DFT results

Crystal; System; Theory; Remark; Result
amorphous InGaZnO4 with 6.9 OH per nm²; "surface Ga atom (bonded to 4 O, and to N of the adsorbate; 1.0 Å below the adsorbate-free surface's top heavy atom) beside intact adsorbed SiH3(NMe2), coverage 0.86 per nm²"; r2SCAN on r2SCAN+rVV10 geometries; "one small patch, and a learned potential made the glass; the surface is metastable, as it has a lower form; partly dissociated, with a bond stretched by over 18%"; "Bader effective charge of gallium in the ground state 1.88 e; final-state Bader charge of Ga, including the core-hole charge 2.26 e"
single Ga atom on freestanding pristine monolayer 1H-WSe₂; where it lands; r2SCAN+rVV10; -; "Bader charge on the Ga atom 0.59 e; minimum Ga–Se distance 2.74 Å"